First-principles data

SnMg2K3Cl9 (P-3m1)
functional: r²SCAN+rVV10
distance to the next valence band: 1.23 eV